Calculated properties

antipolar orthorhombic (Pbca) Hf0.5Zr0.5O2 co-doped with 6.25 cat.% Zn and 6.25 cat.% W, stress-free, one quasi-random Hf14Zr14Zn2W2O64 cell
functional: r2SCAN+rVV10
remark: not checked against measurements
energy relative to the polar o-phase (Pca2_1): -9.2 meV per formula unit

m-phase HfO2 (P21/c) containing barium at 3.12% and tantalum at 6.25% of all cations, stress-free, one quasi-random Hf29Ta2BaO64 cell
functional: DFT (PBEsol)
remark: not checked against measurements
energy relative to the polar o-phase (Pca2_1): -51.4 meV per formula unit

Hf0.5Zr0.5O2 in the centrosymmetric orthorhombic Pbcn structure with yttrium substituting for 3.12% of the cations and fluorine for 1.56% of the anions, stress-free, one quasi-random Zr16Hf15YO63F cell
functional: DFT (PBEsol)
remark: not checked against measurements
energy relative to the polar o-phase (Pca2_1): 90.1 meV per formula unit

ZrO2, tetragonal, S.G. P42/nmc, cation sites 3.12% Mg and 3.12% Mo, stress-free, one quasi-random Zr30MgMoO64 cell
functional: DFT-LDA
remark: the same calculation in r2SCAN+rVV10 missed its lab check
energy relative to the polar o-phase (Pca2_1): -1.7 meV per formula unit

monoclinic (P21/c) Hf0.25Zr0.75O2 with Mg on 3.12% of the cation sites and compensating vacancies on 1.56% of the O sites, stress-free, one quasi-random Zr24Hf7MgO63 cell
functional: HSE06 on r2SCAN+rVV10 geometries
remark: not checked against measurements
energy relative to the polar o-phase (Pca2_1): -64.7 meV per formula unit

monoclinic (P21/c) Hf0.75Zr0.25O2 with Sr on 6.25% of the cation sites and compensating vacancies on 3.12% of the O sites, stress-free, one quasi-random Hf23Zr7Sr2O62 cell
functional: DFT (PBEsol)
remark: not checked against measurements
energy relative to the polar o-phase (Pca2_1): -33.0 meV per formula unit

m-phase HfO2 (P21/c) containing yttrium at 6.25% and vanadium at 6.25% of all cations, stress-free, one quasi-random Hf28Y2V2O64 cell
functional: DFT (PBEsol)
remark: not checked against measurements
energy relative to the polar o-phase (Pca2_1): -50.2 meV per formula unit

antipolar orthorhombic (Pbca) ZrO2 co-doped with 12.5 cat.% La and 6.25 cat.% W, stress-free, one quasi-random Zr26La4W2O64 cell
functional: r2SCAN+rVV10
remark: not checked against measurements
energy relative to the polar o-phase (Pca2_1): 0.1 meV per formula unit

monoclinic (P21/c) Hf0.5Zr0.5O2 with Sr on 3.12% of the cation sites, compensating vacancies on 1.56% of the O sites and uncompensated vacancies on 1.56% of the O sites, stress-free, one quasi-random Zr16Hf15SrO62 cell
functional: r2SCAN meta-GGA
remark: not checked against measurements
energy relative to the polar o-phase (Pca2_1): -37.4 meV per formula unit

m-phase HfO2 (P21/c) containing silicon at 6.25% and titanium at 6.25% of all cations, stress-free, one quasi-random Hf28Si2Ti2O64 cell
functional: r2SCAN meta-GGA
remark: not checked against measurements; the polar phase is strongly distorted; a more distorted form of the stress-free monoclinic phase is lower
energy relative to the polar o-phase (Pca2_1): -38.7 meV per formula unit

ZrO2:C in the monoclinic P21/c phase, C on 1.56% of the anion sublattice, compensating V_O on 1.56% of sites, stress-free, Zr32CO62 cell
functional: r2SCAN+rVV10
remark: not checked against measurements
energy relative to the polar o-phase (Pca2_1): -43.6 meV per formula unit

Al,Si-codoped t-ZrO2 (P42/nmc) with 6.25% Al and 3.12% Si on the cation sublattice and 1.56% of O sites vacant for charge compensation, stress-free, one quasi-random Zr29Al2SiO63 cell
functional: r2SCAN meta-GGA
remark: the same calculation in r2SCAN+rVV10 missed its lab check; the polar phase is strongly distorted
energy relative to the polar o-phase (Pca2_1): -33.8 meV per formula unit

antipolar Pbca-Hf0.75Zr0.25O2 with 6.25% of the host cations replaced by calcium and 3.12% of the oxygen sites left vacant to compensate, stress-free, one quasi-random Hf23Zr7Ca2O62 cell
functional: r2SCAN+rVV10
remark: not checked against measurements
energy relative to the polar o-phase (Pca2_1): -23.0 meV per formula unit

tetragonal (P42/nmc) HfO2 with Y on 6.25% of the cation sites and compensating vacancies on 1.56% of the O sites, with the dopants filling adjacent cation planes in turn, normal to the polar phase's c axis, stress-free, Hf30Y2O63 cell
functional: HSE06 on r2SCAN+rVV10 geometries
remark: the same calculation in r2SCAN+rVV10 missed its lab check
energy relative to the polar o-phase (Pca2_1): 36.7 meV per formula unit